Al3Hf in I4/mmm, interstitial oxygen atom neighboring a hafnium vacancy, Al3Ti-type structure by LAK + defect scattering theory (remark: not checked against measurements) => direction-averaged residual resistivity per atomic percent in the dilute limit 35.5 μΩ cm per at.%
amorphous In-Ga oxide (In:Ga = 2:1), O atom (neighbours Ga at 1.92 Å (which has 5 O), In at 2.04 Å (5 O), In at 2.13 Å (5 O)), defect-free, quenched sample 3, 1 eV broadening, energy scale calibrated to ZnO's measured peak by LAK with a full core hole on r²SCAN geometries (remark: such values missed their lab check; a learned potential made the glass) => leading-edge position of the O K-edge XAS at σ_abs = 0.25 Mb 531.26 eV, center of gravity of the O K-edge absorption from 528 to 548 eV 539.00 eV, position of the 1st of 5 absorption peaks at the O K edge 532.6 eV, O K-edge XAS peak position (peak 2 of 5) 534.6 eV, energy of the 3rd of 5 absorption maxima at the oxygen K edge 537.5 eV, E_peak (O K-edge XAS, peak 4 of 5) 539.6 eV
monoclinic hafnium oxide in P2_1/c, barium incorporated on the hafnium sublattice neighboring tungsten incorporated on the hafnium sublattice, charge -2, spin 1, about C1 symmetry, nucleus: Hf with 7 O at 2.04 to 2.24 Å, 3.35 Å from the atom with the most spin by r²SCAN on HSE06 geometries (remark: hardly checked against measurements for such a metal; the isotropic part lacks core polarization) => ¹⁷⁷Hf Fermi contact hyperfine interaction 8.67 MHz, dipolar ¹⁷⁷Hf hyperfine coupling constant T (A∥ = a_iso + 2T) 0.21 MHz
h-boron nitride, beryllium incorporated on the boron sublattice neighboring silicon incorporated on the boron sublattice, at the measured lattice, charge +1, spin 1/2, about C1 symmetry, nucleus: N with 3 B at 1.42 to 1.45 Å, 2.45 Å from the atom with the most spin by DD-PBE0 on HSE06 geometries => isotropic ¹⁴N hfcc 1.90 MHz, ¹⁴N anisotropic hyperfine constant b (A∥ = a + 2b) 2.66 MHz, ¹⁴N nuclear quadrupole coupling constant -0.51 MHz, integrated spin magnetization in the atom's Voronoi volume 0.051 electrons
gaseous BH3(NH3), name: amminetrihydridoboron by binary-encounter-Bethe (BEB) theory on G0W0 levels//ωB97X-D3(BJ) (remark: not checked against measurements) => electron energy at which the ionization cross section peaks 68 eV
wurtzite BeO in P63mc, Fe on Be's site by r²SCAN with HSE06 band edges (remark: the carriers may be the host's own; a charge may not be stable; a further charge may be stable; this method missed its lab check) => maximum stable charge state 2 e
Si-H bond cleavage in SiH(GeH3)2-H, a SiGe cluster model, by aqueous HF with H3O⁺, extra explicit H2O: 3, etchant: 1 mol/L, preassociated, pathway: direct, no adduct by ωB97M-V/SMD//B3LYP-D4 (remark: this method missed its lab check) => Gibbs energy change ΔG for forming the prereaction complex from the separated reactants at 25 °C 30.1 kJ mol⁻¹, free energy barrier measured from the isolated reactants at 25 °C for forming Si–F and breaking Si–H with 3 H transfers 100.6 kJ mol⁻¹, ΔGPC relative to isolated reactants (T = 25 °C) -35.2 kJ mol⁻¹
HF-induced splitting of In(OH)2(H2O)-PH2 (InP model cluster) at its In–P bond under aqueous conditions, explicit solvation +1 H₂O, etchant 1 mol·L⁻¹, initial binding of the incoming group at the metal by PBE0-D3(BJ)/SMD//B3LYP-D4 (remark: this method missed its lab check; the metal has fewer neighbors than in many solids, so may react far more easily than its film; the metal may hold too few waters; ωB97M-V's barriers on metals are below measured ones) => free energy of activation ΔG_act (25 °C, max. rise from reactants or any prior minimum, even off-path) 92.5 kJ mol⁻¹, log10 of the per-bond transition state theory rate in s⁻¹ at 25 °C in 1 M etchant -3.4